Simulation summary

| compound | system | theory | remark | C_Q(⁶⁷Zn) [MHz] | quadrupolar asymmetry parameter η_Q |
|---|---|---|---|---|---|
| low-density amorphous InGaZnO₄ (5.24 g/cm³) | Zn atom (neighbours O at 1.93, 1.95 and 2.03 Å; H at 1.85 Å; nearest metal In at 2.96 Å; 1.85 Å from the defect) at an O vacancy holding one H (charge +1; as H on metal; the missing O was bonded to 1 In and 2 Zn; nearest metals In at 1.9 Å, Zn at 2.2 Å, Zn at 2.3 Å, Zn at 3.3 Å and In at 4.1 Å) | r2SCAN | such values missed their lab check; a learned potential made the glass; includes a lasting rearrangement of the glass | 30.8 | 0.48 |